First-principles data

compound & functional & remark & Allen-Feldman thermal conductivity at 300 K [W/(m K)] & thermal diffusivity at 300 K [mm²/s] \\
\hline
amorphous Sr50Zr50 oxide & r²SCAN+rVV10 & a learned potential made the glass; this method failed its lab check; its conductivities tend to be low & 0.740 & 0.344 \\
melt-quenched amorphous Ge–Te–Se–S (14 at.% Ge, 36 at.% Te, 25 at.% Se and 25 at.% S) & r²SCAN+rVV10 & a learned potential made the glass; this method failed its lab check; its conductivities tend to be low & 0.131 & 0.106 \\
amorphous Sb50S25Se25 & r²SCAN+rVV10 & a learned potential made the glass; this method failed its lab check; its conductivities tend to be low & 0.166 & 0.124 \\
melt-quenched amorphous HfAlZrSiOx (Hf:Al:Zr:Si = 60:16:16:8) & r²SCAN+rVV10 & a learned potential made the glass; this method failed its lab check; its conductivities tend to be low & 0.842 & 0.336 \\
melt-quenched amorphous HfLaTaOx (Hf:La:Ta = 62:30:8) & r²SCAN+rVV10 & a learned potential made the glass; this method failed its lab check; its conductivities tend to be low & 0.764 & 0.325 \\
amorphous Al30Si30Mg26P14 oxide & r²SCAN+rVV10 & a learned potential made the glass; this method failed its lab check; its conductivities tend to be low & 0.998 & 0.463 \\
amorphous C70Si30 at 2.154 g/cm³ & r²SCAN+rVV10 & a learned potential made the glass; this method failed its lab check; its conductivities tend to be low & 0.988 & 0.595 \\
melt-quenched amorphous In–Ge–Te (17 at.% In, 22 at.% Ge and 61 at.% Te) & r²SCAN+rVV10 & a learned potential made the glass; this method failed its lab check; its conductivities tend to be low & 0.143 & 0.119 \\